ScHf₅N₆ (space group C2/m, monoclinic), neutral V_Hf (site 1 of 3), 36-atom cell, from the pure elements by r²SCAN (remark: doubtful) -> formation energy 1.48 eV